Calculated properties

r²SCAN+rVV10 gives a single Cd adatom on free-standing graphene with a divacancy whose reconstruction gives three five-membered and three seven-membered rings (as adsorbed) (remark: the spin state depends on the k-mesh) a Hirshfeld atomic spin moment, Cd of 0.00 Bohr magnetons and a total spin moment of the cell of 0.0 Bohr magnetons.